Calculations on a C atom (in C6H16N2Ti; bonded to 3 H and N; 2.2 Å above the adsorbate-free surface's top heavy atom) of the adsorbed product of the step O-H* + O-Ti(NEtMe)3* → (O)2Ti(NEtMe)2* + HNEtMe (earlier: Ti(NEtMe)4 binds at O-H and loses NEtMe as HNEtMe) on OH-terminated anatase TiO2(001) (4.7 terminal OH nm⁻²) (θ = 0.78 nm⁻²) with r2SCAN ΔSCF on r2SCAN+rVV10 geometries (remark: its lab check passed, but had no case like this; the real surface's full reconstruction is left out; the product may have lower forms) yield a core-level C 1s binding energy (from the vacuum level of the adsorbate-free surface, calibrated to one measured line) of 290.53 eV.